First-principles data

## Ge₃N₄ in I4̄2m
hybrid DFT (HSE06) results
calculated energy gap: 3.36 eV

## TiNb2Fe6Sn3 in Immm
DFT (r2SCAN) results
calculated energy gap: 0.00 eV

## AlGaAsP in R3m
hybrid DFT (HSE06) results
calculated energy gap: 2.10 eV

## Li2Mn2GeO5 in Imm2
hybrid DFT (HSE06) results
calculated energy gap: 1.59 eV

## AlInSe₂ in I4/mcm
hybrid DFT (HSE06) results
calculated energy gap: 0.12 eV

## Tc₂LaNaO₆ in Pmc2₁
hybrid DFT (HSE06) results
calculated energy gap: 2.62 eV

## Bi₂Ba₂O₇ in Imma
hybrid DFT (HSE06) results
calculated energy gap: 1.47 eV

## ZnCs₂SiS₄ in C2
hybrid DFT (HSE06) results
calculated energy gap: 4.51 eV

## ZnCdNa₂Br₄ in I4̄2m
GW (G0W0@HSE06) results
calculated energy gap: 4.24 eV

## TlCd₃O₅H₄F₃ in P1
hybrid DFT (HSE06) results
calculated energy gap: 2.70 eV

## Au2Al3Si5 in P21/m
DFT (r2SCAN) results
calculated energy gap: 0.00 eV

## Ag2SnTe3 in Immm
hybrid DFT (HSE06) results
calculated energy gap: 0.00 eV
measured: Ag2SnTe3 (phase not stated): band gap = 0.08 eV (electrical)